Calculated properties

Ir4Cu3O12 (Im-3), Fe substituting for Ir, 1 in 8; HSE12s (remark: doubtful: the cell isn't fully relaxed); density of states N(E) averaged over approximately EF ± 0.4 eV: 0.061 states/eV per atom; electron spin polarization in an energy window around EF: -80.75 %; total spin magnetic moment of the cell: 11 μB; maximum atom-resolved spin moment: 4.271 μB
CsKMoOF5 (Imm2); rMGGAC; maximum atom-resolved spin moment: 0.909 μB
SnGe6Si (Cm); optB86b-vdW; density of states N(E) averaged over approximately EF ± 0.4 eV: 0.073 states/eV per atom
CsLi2Sb (Pmmn), (100) facet, 4.8 Å thin film; DFT (LDA); theoretical min. direct gap: 1.510 eV
Hf3ZrCN2 (R3m), (11-20) facet, 8.0 Å thin film; r2SCAN+SOC; workfunction: 3.44 eV
ScTa2Ru (Immm), (100) facet, 9.5 Å thin film; MGGAC; workfunction: 3.49 eV
Ni8InSn2 (Immm); OFR2; density of states N(E) averaged over approximately EF ± 0.4 eV: 0.942 states/eV per atom
VMnCoSi (F-43m), (110) facet, 5.9 Å thin film; DFT-PBEsol; net spin moment: 0.07 Bohr magnetons per atom
Ag2Cu7 (P-31m), (11-20) facet, 4.6 Å thin film; EAM (force field); E_surf: 1.43 J/m2
Mo2SSe2Te, substitutional P on the Se site (site 2 of 2) in a sheet, 1-in-12 replacement; r2SCAN+D3(BJ)-ATM (remark: doubtful); E_vac − E_CBM: 4.65 eV
B10N8AsP (C222); PET-OMat-S (machine-learned potential); longitudinal acoustic velocity (polycrystalline average): 12.33 km/s; vt (polycrystal): 7.657 km/s; ΘD (elastic): 1312 K
Ni6In2N (Fm-3m), (111) surface, 13.0 Å film; SevenNet-0 (machine-learned potential); E_surf: 0.81 J/m2
La3Pd2CuIn3 (P-62m), (10-10) facet, 13.2 Å thin film; DFT-r2SCAN; density of states N(E) averaged over approximately EF ± 0.2 eV: 0.713 states/eV per atom
TaAg4 (I4/m); DFT-PBEsol; C33: 183.2 GPa; C44: 56.85 GPa; ν (Hill average): 0.379; longitudinal acoustic velocity (polycrystalline average): 4.071 km/s; vt (polycrystal): 1.798 km/s; ΘD (elastic): 236.6 K
TaSn (P213), (001) surface, 8.1 Å film; HSE03; workfunction: 4.20 eV
4H hexagonal silver, Cu on a lattice site (site 2 of 2), 1-in-36 replacement; DFT-r2SCAN; density of states N(E) averaged over approximately EF ± 0.4 eV: 0.264 states/eV per atom